Simulation summary

* Ni4AgPdSn8 in C2/m: PBEsol heat of formation -0.28 eV/atom
* rhombohedral RbHS in R3m, (11-20) surface plane, 7.7 Å film: HSE06 computed energy gap 3.78 eV
* cubic Sr2RuAlO6 in Fm-3m, Ba atom occupying a Sr lattice site, 1 in 8: r2SCAN (remark: not the ground state) lattice parameter along the a axis 7.731 Å, mean dopant–neighbour distance over the 12 closest atoms 2.771 Å, lattice volume change on a per-atom basis 0.954 %
* tetragonal Sc2Ge in P4/nmm, Sn atom occupying a Ge lattice site, 1 in 8: r²SCAN+SOC density of states within about 0.4 eV of the Fermi energy 0.705 states/eV per atom
* monoclinic RbPt2Se2S in C2/m: HSE06 average distance between Se and its 3 nearest neighbours 2.468 Å, average distance between S and its 3 nearest neighbours 2.352 Å
* trigonal ZrPtSe2Te2 in P3m1, Bi atom occupying a Se lattice site (next to 3 Zr), 1 in 8: mBEEF (remark: doubtful: it includes the strain energy of another functional's geometry) substitution energy E_sub 2.31 eV
* tetragonal MgY2Cu2 in P4/mbm, (100) surface plane, 11.4 Å film: HSE06 work function φ 3.13 eV
* orthorhombic Ti3Pt2NiSi3 in Imm2, (010) surface plane, 12.2 Å film: r2SCAN ionization energy 4.44 eV